Calculated properties

Task: estimate the HSE06-D3(BJ)//r2SCAN+rVV10 result for the ligand transfer F* + Sn(acac)2 → acac* + SnF(acac), which hands acac to a top Hf atom (originally bonded to 5 F and 3 O) on F-terminated m-HfO$_2$(-111) (18.3 F nm⁻²) (A = 1.31 nm² per surface cell) (remark: r2SCAN+rVV10 missed its lab check on barriers; a lower path may exist; the starting site has a lower form; the surface is metastable, as it has a lower form).
Answer: overall barrier including desorption (largest rise from any state to a later one) 1.47 eV

Q: What does a collision-limit estimate on ωB97M(2)//PBE0-D3(BJ) give for the gas-phase reaction PH2(SiMe3) → PH2 + SiMe3 (remark: not checked against measurements)?
A: The upper bound on log10(k∞/s⁻¹) at 200 °C is -17.1, the upper bound on log10(k∞/s⁻¹) at 300 °C is -11.0 and the upper bound on log10(k∞/s⁻¹) at 400 °C is -6.7.

Task: estimate the optB88-vdW//r2SCAN+rVV10 result for the reaction Ru(EtCp)2 → C14H17Ru* + H* (by C-H scission; Ru(EtCp)2 = bis(ethylcyclopentadienyl)ruthenium) at a full inhibitor layer of N,N-dimethylaniline (bound by PhNMe2 → C8H10N* + ½ H2; 1.9 per nm²) on bare ruthenium(0001) (slab cell with a surface area of 1.57 nm²) (remark: not checked against measurements).
Answer: E$_{TS}$ relative to the separated reactants 0.84 eV, activation energy from the adsorbed state 1.82 eV, inhibitor-induced shift in transition-state energy (inhibited minus uninhibited surface, each at its best site) 2.51 eV and ΔE$_{rxn}$ (separated reactants → adsorbed products) 0.54 eV

Q: What does ωB97M-V//ωB97X-D3(BJ) give for an intermediate in the gas-phase formation of CuH$_2$I from CuI and H$_2$ via oxidative addition (on the singlet surface, new bonds made with the old ones still present) (remark: not checked against measurements)?
A: The H(298 K) − ΣH(free reactants, 298 K) is -53.8 kJ mol⁻¹.